Simulation summary

With r2SCAN on HSE06 geometries, we obtain for Fe at the La position in hexagonal La2O3 (charge 0, spin 5/2, about C3v symmetry, nucleus: La with 7 O at 2.33 to 2.74 Å, 3.36 Å from the atom with the most spin, mean of 3 alike) (remark: hardly checked against measurements for such a metal; the isotropic part lacks core polarization) a ¹³⁹La isotropic hyperfine coupling constant of 6.54 MHz and an anisotropic ¹³⁹La hyperfine coupling constant b (A∥ = a + 2b) of 0.80 MHz.